First-principles data

compound, case, method, remark, result
monoclinic HfO2, "defect pair of a missing O atom and a missing Hf atom (v_O–v_Hf), on the O site with 3 Hf neighbours at a mean 2.08 Å, net spin 1 μB at charge -1 and 0 μB at charge -2", r²SCAN, one charge is never the lowest (negative U); this method missed its lab check, (-/2-) charge transition level above the VBM 0.74 eV; (-/2-) charge transition level below the CBM 3.84 eV
amorphous In-Ga-Zn-O (In:Ga:Zn = 3:2:1), "In atom (bonded to 6 O; 3.73 Å from the defect) at an O vacancy (charge +2; the missing O was bonded to 1 In, 1 Ga and 1 Zn; nearest metals In at 2.2 Å, Ga at 2.5 Å, Zn at 2.7 Å, Zn at 2.7 Å and In at 3.5 Å)", HSE06 on r2SCAN geometries, "such values missed their lab check, which had only other elements; a learned potential made the glass; the sign means little, as η is near 1", ¹¹⁵In NMR quadrupolar coupling parameter C_Q 60 MHz